DFT results

Q: What does r2SCAN give for Ni5Al [Cmmm]?
A: The principal component of the electric field gradient at the aluminum site is -0.18 ×10²¹ V/m², the quadrupole asymmetry parameter for aluminum is 0.53, the absolute value of eQV_zz/h at the aluminum nucleus is 0.654 MHz and the highest zero-field quadrupole resonance frequency of the Al nuclei is 0.187 MHz.

Task: estimate the r2SCAN+rVV10 result for Ca4Te2SeS [#10].
Answer: principal component of the electric field gradient at the selenium site -3.29 ×10²¹ V/m², quadrupole asymmetry parameter for selenium 0.36, principal component of the electric field gradient at the sulfur site -1.35 ×10²¹ V/m², quadrupole asymmetry parameter for sulfur 0.39, absolute value of eQV_zz/h at the sulfur nucleus 2.26 MHz and highest zero-field quadrupole resonance frequency of the S nuclei 1.16 MHz

Q: What does r2SCAN+rVV10 give for TlBiSnS3 [#11]?
A: The principal component of the electric field gradient at the thallium site is -5.72 ×10²¹ V/m², the quadrupole asymmetry parameter for thallium is 0.39, the principal component of the electric field gradient at the bismuth site is -6.32 ×10²¹ V/m², the quadrupole asymmetry parameter for bismuth is 0.76, the absolute value of eQV_zz/h at the bismuth nucleus is 64.5 MHz and the highest zero-field quadrupole resonance frequency of the Bi nuclei is 10.2 MHz.

Task: estimate the r2SCAN result for Cs2(UO2)2(SeO4)3 [#113].
Answer: principal component of the electric field gradient at the uranium site 99.3 ×10²¹ V/m² and quadrupole asymmetry parameter for uranium 0.04

Q: What does r2SCAN give for Th2CH2 [#164]?
A: The principal component of the electric field gradient at the thorium site is 3.10 ×10²¹ V/m², the quadrupole asymmetry parameter for thorium is 0.00, the absolute value of eQV_zz/h at the thorium nucleus is 233 MHz, the highest zero-field quadrupole resonance frequency of the Th nuclei is 69.9 MHz, the principal component of the electric field gradient at the carbon site is -0.31 ×10²¹ V/m² and the quadrupole asymmetry parameter for carbon is 0.00.

Q: What does r2SCAN give for La2In3 [P4/mbm]?
A: The principal component of the electric field gradient at the lanthanum site is -8.13 ×10²¹ V/m², the quadrupole asymmetry parameter for lanthanum is 0.67, the absolute value of eQV_zz/h at the lanthanum nucleus is 40.5 MHz and the highest zero-field quadrupole resonance frequency of the La nuclei is 8.27 MHz.

Task: estimate the r2SCAN result for La6Ag3Al [#11].
Answer: principal component of the electric field gradient at the aluminum site 0.55 ×10²¹ V/m², quadrupole asymmetry parameter for aluminum 0.82, absolute value of eQV_zz/h at the aluminum nucleus 1.95 MHz and highest zero-field quadrupole resonance frequency of the Al nuclei 0.532 MHz

Task: estimate the r2SCAN result for Mn2Pd3Zn [#10].
Answer: principal component of the electric field gradient at the manganese site -1.53 ×10²¹ V/m², quadrupole asymmetry parameter for manganese 0.19, absolute value of eQV_zz/h at the manganese nucleus 12.2 MHz, highest zero-field quadrupole resonance frequency of the Mn nuclei 3.63 MHz, principal component of the electric field gradient at the zinc site -1.68 ×10²¹ V/m² and quadrupole asymmetry parameter for zinc 0.92

Q: What does r2SCAN give for ZnNiOS [P63mc]?
A: The principal component of the electric field gradient at the sulfur site is 3.75 ×10²¹ V/m², the quadrupole asymmetry parameter for sulfur is 0.07, the absolute value of eQV_zz/h at the sulfur nucleus is 6.29 MHz and the highest zero-field quadrupole resonance frequency of the S nuclei is 3.15 MHz.

Q: What does r2SCAN give for LaAu5In [#129]?
A: The principal component of the electric field gradient at the lanthanum site is -3.39 ×10²¹ V/m², the quadrupole asymmetry parameter for lanthanum is 0.00, the absolute value of eQV_zz/h at the lanthanum nucleus is 16.9 MHz, the highest zero-field quadrupole resonance frequency of the La nuclei is 3.61 MHz, the principal component of the electric field gradient at the indium site is -6.19 ×10²¹ V/m² and the quadrupole asymmetry parameter for indium is 0.00.

Q: What does r2SCAN give for Y3CuS [#62]?
A: The principal component of the electric field gradient at the copper site is -4.20 ×10²¹ V/m², the quadrupole asymmetry parameter for copper is 0.23, the absolute value of eQV_zz/h at the copper nucleus is 22.3 MHz, the highest zero-field quadrupole resonance frequency of the Cu nuclei is 11.3 MHz, the principal component of the electric field gradient at the sulfur site is 0.76 ×10²¹ V/m² and the quadrupole asymmetry parameter for sulfur is 0.36.

Task: estimate the r2SCAN+rVV10 result for CsKLiI3 [#63].
Answer: principal component of the electric field gradient at the cesium site 0.58 ×10²¹ V/m², quadrupole asymmetry parameter for cesium 0.71, absolute value of eQV_zz/h at the cesium nucleus 0.048 MHz, highest zero-field quadrupole resonance frequency of the Cs nuclei 0.010 MHz, principal component of the electric field gradient at the potassium site -0.47 ×10²¹ V/m² and quadrupole asymmetry parameter for potassium 0.33